Q: What does r2SCAN+rVV10 give for orthorhombic Mg3S4Zn in Pmn21, No. 31 (temperature: 300)?
A: The r2SCAN Boltzmann-transport lattice thermal conductivity κ_l along the best-conducting direction at 300 K is 14.43 W/m-K, the isotopically pure average lattice thermal conductivity at 300 K (r2SCAN, BTE) is 14.25 W/m-K, the Γ_4ph/Γ_total of heat-carrying phonons at 300 K (r2SCAN, BTE) is 9.7 %, the phonon mean free path at 50% cumulative lattice thermal conductivity at 300 K (BTE, r2SCAN) is 89.9 nm, the lattice thermal conductivity along the a axis at 300 K from the Boltzmann transport equation with r2SCAN is 14.43 W/m-K and the κ_ph(300 K) parallel to b from the Peierls–Boltzmann equation at the r²SCAN level is 12.06 W/m-K.

Task: estimate the r2SCAN meta-GGA result for rhombohedral AlAsSeZn in R3m, No. 160.
Answer: r2SCAN Boltzmann-transport lattice thermal conductivity κ_l along the best-conducting direction at 300 K 19.25 W/m-K, isotopically pure average lattice thermal conductivity at 300 K (r2SCAN, BTE) 19.08 W/m-K, Γ_4ph/Γ_total of heat-carrying phonons at 300 K (r2SCAN, BTE) 11.6 %, phonon mean free path at 50% cumulative lattice thermal conductivity at 300 K (BTE, r2SCAN) 96.7 nm, lattice thermal conductivity along the a axis at 300 K from the Boltzmann transport equation with r2SCAN 19.25 W/m-K and κ_ph(300 K) parallel to b from the Peierls–Boltzmann equation at the r²SCAN level 19.25 W/m-K

Task: estimate the r2SCAN+rVV10 result for orthorhombic tetraindium triselenide in Pnnm, No. 58.
Answer: r2SCAN Boltzmann-transport lattice thermal conductivity κ_l along the best-conducting direction at 300 K 1.18 W/m-K

Task: estimate the r2SCAN meta-GGA result for tetragonal Cd2GeP4Sn in I-4, No. 82.
Answer: r2SCAN Boltzmann-transport lattice thermal conductivity κ_l along the best-conducting direction at 300 K 13.96 W/m-K and increase in κ_L from natural abundance to isotopically pure at 300 K in r2SCAN 4.4 %